Within RPBE, C14 Laves phase Mg2Cu3Si is found to have an E_ads(O) from RPBE of -0.73 eV, a RPBE-calculated adsorption energy E_ads for CO of -0.64 eV and an E_ads(O) − E_ads(CO) (RPBE) of -0.09 eV.
the MgFeGaO4 (001) surface (Imma) was studied in RPBE, where its E_ads(O) from RPBE equals -0.88 eV.
the Pd2BiTe (10-10) surface (P-6m2) (slab: large) was studied in RPBE, where its E_ads(O) from RPBE equals 1.99 eV, its RPBE-calculated adsorption energy E_ads for CO equals -0.79 eV and its E_ads(O) − E_ads(CO) (RPBE) equals 2.78 eV.
TaPt2 (Cmcm) was studied in RPBE, where its E_ads(O) from RPBE equals -0.88 eV.
ZrTi2Co (Cmcm) was studied in RPBE (remark: −3.33 eV and −2.96 eV on other faces), where its E_ads(O) from RPBE equals -2.88 eV.
Within RPBE, the Y3Co8Sn4 (11-20) surface (P63mc) (slab: large) is found to have an E_ads(O) from RPBE of -2.201 eV.
the Zr3TaC2N2 (01-18) surface (R-3m) was studied in RPBE, where its E_ads(O) from RPBE equals -0.706 eV.
the FeAu (101) surface (P4/mmm) (slab: large) was studied in RPBE, where its E_ads(O) from RPBE equals 0.199 eV.